DFT results

strontium calcium titanium oxide (Sr<sub>3</sub>CaTi<sub>4</sub>O<sub>12</sub>) (C2), electrons by HSE06+SOC -> Seebeck coefficient (1e+18 cm⁻³ doping, 600 K) -710 μV K⁻¹, Seebeck coefficient (1e+19 cm⁻³ doping, 600 K) -512 μV K⁻¹, Seebeck coefficient (1e+20 cm⁻³ doping, 600 K) -318 μV K⁻¹, Seebeck coefficient (1e+21 cm⁻³ doping, 600 K) -142 μV K⁻¹
strontium magnesium tantalum oxide (Sr<sub>3</sub>MgTa<sub>2</sub>O<sub>9</sub>) (P-3m1), electrons by HSE06+SOC -> Seebeck coefficient (1e+18 cm⁻³ doping, 600 K) -573 μV K⁻¹, Seebeck coefficient (1e+19 cm⁻³ doping, 600 K) -377 μV K⁻¹, Seebeck coefficient (1e+20 cm⁻³ doping, 600 K) -206 μV K⁻¹, Seebeck coefficient (1e+21 cm⁻³ doping, 600 K) -102 μV K⁻¹
lanthanum arsenide (LaAs<sub>2</sub>) (P2<sub>1</sub>/c), electrons by HSE06+SOC -> Seebeck coefficient (1e+18 cm⁻³ doping, 600 K) -166 μV K⁻¹, Seebeck coefficient (1e+19 cm⁻³ doping, 600 K) -333 μV K⁻¹, Seebeck coefficient (1e+20 cm⁻³ doping, 600 K) -164 μV K⁻¹, Seebeck coefficient (1e+21 cm⁻³ doping, 600 K) -48 μV K⁻¹
foordite SnNb<sub>2</sub>O<sub>6</sub>, electrons by r2SCAN+SOC -> Seebeck coefficient (1e+18 cm⁻³ doping, 600 K) -764 μV K⁻¹, Seebeck coefficient (1e+19 cm⁻³ doping, 600 K) -566 μV K⁻¹, Seebeck coefficient (1e+20 cm⁻³ doping, 600 K) -368 μV K⁻¹, Seebeck coefficient (1e+21 cm⁻³ doping, 600 K) -173 μV K⁻¹